DFT results

Within rev-vdW-DF2 with spin-orbit coupling, 1L-SnS2 on polar 1L-Ga2Se3 (α-In2Se3 type) (1×1 top layer, 1×1 polar bottom layer strained to fit, its intrinsic dipole pointing to SnS2 above its fourfold side) (remark: not checked against measurements; rough, as the gap is nearly or fully closed) is found to have an E_CBM(SnS2) − E_CBM(polar layer) of -0.959 eV and a conduction-band minimum (CBM) energy of SnS2, with the vacuum level below the polar layer set to zero of -5.885 eV.

Within TASK, pseudomorphically strained In0.5Ga0.5As layer on InP(001) (int. 2) (remark: the alloy is an ordered stand-in; not checked against measurements) is found to have a conduction band offset (CBM of InP less that of In0.5Ga0.5As) of 0.49 eV.

Within rev-vdW-DF2 with spin-orbit coupling, 1L-WS2 on polar 1L-CuInP2Se6 (2×2 WS2 on the Cu side of a 1×1 polar layer strained to match, P toward WS2) (remark: not checked against measurements) is found to have an E_CBM(WS2) − E_CBM(polar layer) of 0.338 eV and a conduction-band minimum (CBM) energy of WS2, with the vacuum level below the polar layer set to zero of -4.388 eV.

Within r²SCAN+rVV10, monolayer GaSe-type AlS on a polar monolayer of CuInP2S6 (√3×√3 on 1×1 cells, rotated by 30°, the polar layer strained to fit, the polar layer's dipole towards GaSe-type AlS, which lies on its side with the Cu) (remark: not checked against measurements) is found to have a conduction band offset (GaSe-type AlS's edge minus the polar layer's) of -0.059 eV and a conduction band edge of GaSe-type AlS relative to the vacuum below the polar layer of -4.619 eV.

a stack of pseudomorphic Ge on Si0.25Ge0.75(001) (int. 2) was studied in TASK (remark: not checked against measurements), where its conduction band offset (CBM of Si0.25Ge0.75 less that of Ge) equals -0.13 eV.

a stack of pseudomorphic Ge on Si(001) (int. 1) was studied in HSE06 (remark: not checked against measurements), where its conduction band offset (CBM of Si less that of Ge) equals -0.28 eV.

Within TASK, pseudomorphically strained Al0.5Ga0.5N layer on GaN(0001) (interface 1: Al0.5Ga0.5N/GaN(0001), Ga-face GaN) (remark: the alloy is an ordered stand-in; not checked against measurements) is found to have a conduction band offset (CBM of Al0.5Ga0.5N less that of GaN) of 0.69 eV.

Within optB86b-vdW, monolayer GaS supported on a monolayer of polar α-phase In2Se3 (2×2 overlayer on a (√3×√3)R30° polar substrate strained to fit, tetrahedral side up, substrate P↑ (toward GaS)) (remark: not checked against measurements) is found to have an E_CBM(GaS) − E_CBM(polar layer) of 0.759 eV and a conduction-band minimum (CBM) energy of GaS, with the vacuum level below the polar layer set to zero of -5.082 eV.